DFT results

* (001) facet of monoclinic HfO2 hydroxylated to 7.6 bridging OH sites per nm², band of the O-H stretch of OH bonded to two Hf (4 modes per cell) at the reacting site before the step O-H* + HfCl4 → O-HfCl3* + HCl, simulation cell of 1.1 nm²: rev-vdW-DF2 average bond length for the stretching mode 0.971 Å
* dissociation of adsorbed acac into adsorbed CH3C(O)CC(CH3)O and H on Mo(110), acac: acetylacetonate: r2SCAN+rVV10//rev-vdW-DF2 (remark: not checked against measurements) reaction energy E_rxn, non-interacting separate adsorbates -0.54 eV
* gas-phase reaction HfF(OH)3 → HfF(OH)2 + OH: PBE0-D3(BJ) (remark: not checked against measurements) enthalpy of bond dissociation at 298 K 527.3 kJ/mol, molar reaction entropy Δ_rS_m at 298 K and 1 bar 150 J/(mol K)
* pre-reaction complex of the gas-phase oxidative addition Rh(CH2CHCH2)(CO) + Si2H6 → Rh(CH2CHCH2)(SiH3)2(CO), singlet state: ωB97X-D3(BJ) bond length d_Si–Si of the cleaving bond 2.33 Å, MBO of the breaking Si–Si bond 0.93, r(Rh–Si) for the shorter of the bonds formed in the reaction 2.34 Å, bond order from Mayer analysis of the shorter Rh–Si bond formed on going from reactants to products 0.69, r(Rh–Si) for the longer of the bonds formed in the reaction 3.35 Å, Mayer bond order of the longer Rh-Si bond formed in the reaction 0.06
* cristobalite-like GeSe2 (I-42d), Zn in an interstitial position (Zn_i): HSE06 hybrid DFT (remark: this charge state isn't settled) shortest Zn–Se separation, defect charge +2 2.50 Å, shortest Zn–Se separation, defect charge 0 2.45 Å
* CH2N adsorbed on the Si-terminated HfSi(210) surface (b < c < a): optB88-vdW//rev-vdW-DF2 (remark: the same calculation in rev-vdW-DF2 missed its lab check) E_f [CH4(g)/NH3(g)/H2(g) reference] 0.47 eV
* RuAl(110) with 1.0 Cl per nm² on its terrace, etch step *AlCl + *Cl → AlCl2(g) (the Al is an adatom, and takes Cl from the terrace), 1.00 nm² cell: RPBE//r2SCAN+rVV10 (remark: not checked against measurements; a higher saddle may lie on the way; its electronic state is in doubt; r2SCAN+rVV10's magnetism here may be an artefact) E_act 0.59 eV, reverse barrier from the adsorbed products 0.47 eV
* W2C (tungsten carbide) (P-31m), H in an interstitial position (H_i), another low-lying site, H displaces C and occupies its site, adjacent to 6 W (host C off the lattice sites), 0.42 Å from the nearest ideal C site: r2SCAN meta-GGA (remark: rough, from a coarse k-mesh) relaxation volume ΔV_rel 1.4 Å³
* H loss from cyclo[C(CH2)CHCHCHCH]* to the surface, giving cyclo[C(CH)CHCHCHCH]* + H*, on Rh(211): harmonic transition-state theory on optB88-vdW//rev-vdW-DF2 (remark: the same calculation in rev-vdW-DF2 missed its lab check on barriers) log10 of the forward rate coefficient in s⁻¹ at 200 °C 4.8, log10 of the forward rate coefficient in s⁻¹ at 300 °C 6.2, log10 of the forward rate coefficient in s⁻¹ at 400 °C 7.1, 300 °C reverse rate constant per site at unit coverages, log10(k/s⁻¹) 8.7, log10 of the reactive sticking probability at 300 °C 0.0
* gas-phase reaction CH3CH(CH3)NH2 → CH3CHNH2 + CH3: r2SCAN+rVV10//PBE0-D3(BJ) reaction enthalpy at 298 K 309.9 kJ/mol
* Pd3Pb2As (Cmc21), r2SCAN structure, axes c < b < a: HSE06 + Boltzmann transport with a constant mean free path (remark: not checked against measurements) transverse ordinary magnetoresistance Δρ/ρ0 (three-axis mean, B × mean free path = 100 T·nm) 1.9 %, transverse ordinary magnetoresistance Δρ/ρ0 (three-axis mean, B × mean free path = 1000 T·nm) 44 %, longitudinal orbital MR (three-axis average, field × mean free path = 100 T nm) 0.62 %, longitudinal orbital MR (three-axis average, field × mean free path = 1000 T nm) 12 %
* InGaZnO4 (amorphous), H atom (of a hydroxyl; nearest O at 0.984 and 1.71 Å; its O has Ga at 1.96 Å (which has 4 O), Zn at 2.16 Å (4 O), Ga at 2.17 Å (5 O)) at interstitial H (charge -1; as a hydroxyl; nearest metals Zn at 2.3 Å, Ga at 2.3 Å, Ga at 2.5 Å, Ga at 2.6 Å and Zn at 2.9 Å): r2SCAN meta-GGA (remark: such values missed their lab check, which had only other elements; a learned potential made the glass; it may ionize in a larger cell; metals trap two of the electrons, and in HSE06 such forms are almost never as stable as charge +1) C_Q (e²qQ/h) of ²H 0.234 MHz, EFG asymmetry parameter η 0.02
* CH3NC(CH2)NCH on the (10-11) surface of ruthenium: rev-vdW-DF2 net QTAIM charge on the adsorbate -0.96 e, ΔWF on adsorption, 0.93 nm² per adsorbate -0.73 eV, highest-frequency harmonic mode of the adsorbate 3075 cm⁻¹
* non-crystalline Ta2O5 with 4.7 surface OH groups per square nanometer, reaction MoOF4 → MoOF3* + F*, supercell area of 1.27 nm²: optB88-vdW//r2SCAN+rVV10 (remark: r2SCAN+rVV10 missed its lab check on barriers; one patch of a glass that a learned potential made; the slab has a lower form) energy of the transition state with respect to the separated reactants -1.11 eV
* vacant O site at the 180° domain wall lying in the (100) plane of the polar o-phase (Pca2₁) of ZrO2, with the tetragonal pattern reversed and the polar layers in register, charge +2, defect at (0.25, 0.25, 0.25) of the non-polar parent's cell, 4-fold O site, one defect per 51 Å² of wall: PBEsol on r2SCAN+rVV10 geometries (remark: not checked against measurements; uncorrected for its images' field, which can attract the wall) magnitude of the defect energy difference between the two domains 0.007 eV
* AlMe2Cl adsorbed on hydroxylated anatase TiO2(001), with 4.7 terminal OH per nm², coverage 0.78 per nm², intact: ωB97M-V//r2SCAN+rVV10 (remark: not checked against measurements; the real surface's reconstruction is left out; at best metastable, as a reacted form is lower in r2SCAN+rVV10) adsorption energy relative to half a free dimethylaluminium chloride molecule, [AlMe2Cl]2 -0.96 eV